Simulation summary

1. Ta2NbN3 [P-62c], (10-10) surface, 9.0 Å film: DFT-PBEsol DOS near EF (about ±0.2 eV) 0.522 states/eV per atom
2. FeNi [R-3m], (11-20) surface, 8.8 Å film: DFT-PBE DOS near EF (about ±0.2 eV) 1.052 states/eV per atom, spin polarisation near the Fermi level -67.29 %, largest on-site spin moment 2.963 μ_B
3. AgMg2, (001) surface slab, about 10 Å thick, with Zn for the outermost Mg: DFT-PBEsol (remark: doubtful) DOS near EF (about ±0.2 eV) 0.299 states/eV per atom
4. Nb2CS2 [R-3m], sheet, 2 layers: DFT (LDA) DOS near EF (about ±0.2 eV) 0.324 states/eV per atom
5. EuCo2As2 [I4/mmm]: DFT-PBEsol (remark: doubtful) DOS near EF (about ±0.2 eV) 0.975 states/eV per atom, spin polarisation near the Fermi level 49.44 %
6. AlCu [R-3m], (11-20) surface, 9.7 Å film: DFT-PBE DOS near EF (about ±0.2 eV) 0.401 states/eV per atom
7. titanium monosilicide [No. 65]: DFT-PBE DOS near EF (about ±0.2 eV) 0.598 states/eV per atom
8. YbSi, (001) film, about 8 Å thick, with Sb for the outermost Si: DFT-PBEsol (remark: doubtful) DOS near EF (about ±0.2 eV) 0.280 states/eV per atom
9. iridium, (0 0 1) facet, 9.7 Å film: AM05 DOS near EF (about ±0.2 eV) 1.070 states/eV per atom
10. Zr3Hf [No. 194]: DFT-PBE DOS near EF (about ±0.2 eV) 0.916 states/eV per atom
11. 1T-tantalum disulfide: PBE+D3(BJ) DOS near EF (about ±0.2 eV) 0.471 states/eV per atom, mean Fermi velocity ⟨vF⟩ 5.527 10⁵ m/s
12. manganese disilicide [No. 140], (1 0 1) facet, 5.4 Å film: PW91 (remark: doubtful) DOS near EF (about ±0.2 eV) 0.905 states/eV per atom
13. Hf4CN3 [C2/m], (010) surface, 8.1 Å film: DFT-r2SCAN DOS near EF (about ±0.2 eV) 0.486 states/eV per atom
14. 1T-TiSe2 [P-3m1]: DFT-PBE DOS near EF (about ±0.2 eV) 0.312 states/eV per atom, mean Fermi velocity ⟨vF⟩ 4.189 10⁵ m/s
15. W2Ta [No. 69], (0 0 1) facet, 13.6 Å film: DFT-r2SCAN DOS near EF (about ±0.2 eV) 0.603 states/eV per atom
16. TiWO4 [No. 44], (1 0 0) facet, 6.0 Å film: DFT-PBE DOS near EF (about ±0.2 eV) 0.378 states/eV per atom, spin polarisation near the Fermi level 9.39 %, largest on-site spin moment 0.736 μ_B
17. CuCo [No. 166], (11-20) facet, 5.0 Å film: PBE+rVV10L DOS near EF (about ±0.2 eV) 1.071 states/eV per atom, spin polarisation near the Fermi level -62.14 %, largest on-site spin moment 1.868 μ_B
18. Ti2ZrN3 [No. 71]: DFT-PBEsol DOS near EF (about ±0.2 eV) 0.400 states/eV per atom
19. AlCuCoTi [No. 99]: DFT-PBEsol DOS near EF (about ±0.2 eV) 0.701 states/eV per atom, mean Fermi velocity ⟨vF⟩ 3.024 10⁵ m/s
20. hcp rhenium [No. 194], (0001) facet, 11.1 Å film: DFT-r2SCAN DOS near EF (about ±0.2 eV) 0.762 states/eV per atom
21. molybdenum, (1 1 1) facet, 8.1 Å film: DFT-PBEsol DOS near EF (about ±0.2 eV) 0.718 states/eV per atom
22. calcium diantimonide [No. 11], (0 1 0) facet, 4.3 Å film: DFT-r2SCAN DOS near EF (about ±0.2 eV) 0.958 states/eV per atom
23. cubic zirconium nitride, (0 0 1) facet, 11.5 Å film: DFT-PBEsol DOS near EF (about ±0.2 eV) 0.337 states/eV per atom
24. anti-NiAs-type niobium nitride, (10-10) facet, 12.8 Å film: DFT-r2SCAN DOS near EF (about ±0.2 eV) 0.345 states/eV per atom
25. CoPtSi4 [R-3m], (11-20) surface, 5.8 Å film: DFT (LDA) DOS near EF (about ±0.2 eV) 0.490 states/eV per atom
26. TiVO4 [Cmmm]: DFT-PBE DOS near EF (about ±0.2 eV) 0.491 states/eV per atom, spin polarisation near the Fermi level 99.81 %, largest on-site spin moment 0.946 μ_B
27. B20 manganese monogermanide, (0 0 1) facet, 6.9 Å film: RPBE DOS near EF (about ±0.2 eV) 0.686 states/eV per atom, spin polarisation near the Fermi level -4.46 %, largest on-site spin moment 2.796 μ_B
28. C54 titanium digermanide, (0 0 1) facet, 6.6 Å film: DFT-PBEsol DOS near EF (about ±0.2 eV) 1.031 states/eV per atom
29. PtRuRe2Si2 [No. 31], (1 0 0) facet, 7.9 Å film: DFT-PBEsol DOS near EF (about ±0.2 eV) 0.712 states/eV per atom
30. Ni2AlAs [Pmc21], (010) surface, 11.1 Å film: DFT-PBEsol DOS near EF (about ±0.2 eV) 0.512 states/eV per atom
31. RuMoN2 [No. 194]: PW91 DOS near EF (about ±0.2 eV) 0.760 states/eV per atom
32. β-brass (ZnCu), (1 1 0) facet, 6.2 Å film: PBE+D3(BJ) DOS near EF (about ±0.2 eV) 0.360 states/eV per atom